Mn2PtPd (Pmmm) / DFT (PBE) / V/N: 14.7 Å^3/atom